DFT results

PBE predicts that GaBAsSb (P3m1) (remark: without LO-TO splitting) has a highest Γ-point phonon frequency of 688 1/cm. PBEsol gives Cu2 In1 O4 Sc1 (#164) a volume per atom of 13 A^3/atom. PET-MAD-S 1.6 (machine-learned potential) predicts that aluminum sulfide (#167) (-3% biaxial strain in the (0001) plane) has a volume per atom of 17 A^3/atom. In the lab, GaSe (R3m) shows a highest zone-centre phonon of 307.4 cm⁻¹ (γ, single crystal, 298 K, A1 mode, Raman scattering). PET-MAD-S 1.6+D3(BJ) (machine-learned potential) predicts that gamma-gallium selenide (#160) (remark: without LO-TO splitting) has a highest Γ-point phonon frequency of 305 1/cm.